Computed values

Q: What does r2SCAN+rVV10//rev-vdW-DF2 give for atomic H on the (111) facet of NiSi terminated by both Ni and Si, precovered with 1.7 CH₂CHCH₂ per square nanometre (1.16 nm² of surface per periodic cell) (remark: the same calculation in rev-vdW-DF2 missed its lab check on clean surfaces)?
A: The formation energy (against H2(g)) is -0.72 eV and the change in adsorption energy from the clean surface (positive if weaker) is 0.02 eV.